When Al$_{3}$AsSe$_{3}$ (space group R3m) is calculated with PBEsol, the atomic volume is 22.2 Å3/atom.